Calculated properties

Calculations on W (Im-3m) (under uniaxial tension along [111], all other stress components relaxed) with DFT-r2SCAN yield a distance between the W-W neighbours that the load stretches most (at 0% tensile strain) of 2.743 Å, a distance between the W-W neighbours that the load stretches most (at 1% tensile strain) of 2.770 Å, a distance between the W-W neighbours that the load stretches most (at 2.5% tensile strain) of 2.811 Å, a distance between the W-W neighbours that the load stretches most (at 5% tensile strain) of 2.880 Å, a distance between the W-W neighbours that the load stretches most (at 7.5% tensile strain) of 2.948 Å and a distance between the W-W neighbours that the load stretches most (at 10% tensile strain) of 3.017 Å.